## Ag2Pd9Nb [P4/mmm, tetragonal], Cd incorporated on the Ag sublattice (Cd_Ag), 1 in 4
HSEsol results
electronic density of states near the Fermi level (within about 0.4 eV): 0.503 states/eV per atom

## Ga3ZnY2 [P3m1, trigonal], neutral vacant Y site (Va_Y) (site 1 of 2), 24-atom cell
HSE06 hybrid DFT results
electronic density of states near the Fermi level (within about 0.4 eV): 0.268 states/eV per atom

## CrTi2N3 [C2/m, monoclinic], Bi incorporated on the Ti sublattice (Bi_Ti) (site 2 of 3), 25% Bi
AM05 results
electronic density of states near the Fermi level (within about 0.4 eV): 0.467 states/eV per atom
spin polarization ratio near the Fermi energy: 23.45 %
net spin magnetic moment per cell: 4.809 Bohr magnetons
maximum site-projected spin moment: 2.363 Bohr magnetons

## GaPdCoTi [I-4m2, tetragonal], Pb incorporated on the Ga sublattice (Pb_Ga), 1 in 8
HISS results
electronic density of states near the Fermi level (within about 0.4 eV): 0.302 states/eV per atom